First-principles data

| formula | method | remark | result |
|---|---|---|---|
| Pd diffusion along the Σ11 (113)[1-10] symmetric tilt grain boundary in fcc Ir | GGA-PBEsol | the same calculation in r2SCAN missed its lab check | excess energy of Pd on a substitutional site over the most favorable Pd configuration there 0.00 eV; energy of the Pd_Ir–V_Ir pair relative to the most stable Pd state there 1.49 eV |
| diffusion of Pd along the fcc Cu Σ5 (210)[001] symmetric tilt GB | r²SCAN | this method missed its lab check | excess energy of Pd on a substitutional site over the most favorable Pd configuration there 0.00 eV; energy of the Pd_Cu–V_Cu pair relative to the most stable Pd state there 0.40 eV; excess energy of interstitial or interstitialcy Pd over the most favorable Pd state there 0.24 eV |